| crystal | symmetry | functional | remark | result | experiment |
|---|---|---|---|---|---|
| Mg3ZnSe4 | Amm2 | DFT (PBEsol) | without LO-TO splitting | highest phonon wavenumber at q = 0 (without LO–TO splitting) 318 cm⁻¹ | - |
| MgGeN2 | Cm | DFT (r2SCAN) | - | length of lattice vector a 10.55 Å; cell length b 3.149 Å; unit-cell parameter c 5.738 Å; D_calc 4.404 g/cm3; mean nearest-neighbor separation 1.887 Å; cell angle beta (conventional cell) 98.56 degrees | MgGeN2 (Pna21): density 4.41 g/cm³ (X-ray density, X-ray powder diffraction) |
| Sc2CuPdAl2 | C2/m | SevenNet-0 (machine-learned potential) | - | shear modulus (VRH average) 30.22 GPa; aggregate Young's modulus Y (VRH) 82.71 GPa; ν_H 0.368; speed of sound (longitudinal, polycrystalline) 5.313 km s⁻¹; polycrystalline shear wave velocity 2.425 km s⁻¹; Debye temperature derived from elastic moduli 317.1 K | - |
| Ti2SSe2Te | P3m1 | SCAN+rVV10 | - | average DOS within approximately ±0.2 eV of the Fermi level 0.322 states/eV per atom | - |